At the PBEsol level, Mn2Ta2O7 (C2/m) (remark: not the ground state; without LO-TO splitting) shows a highest phonon wavenumber at q = 0 (without LO–TO splitting) of 904 1/cm.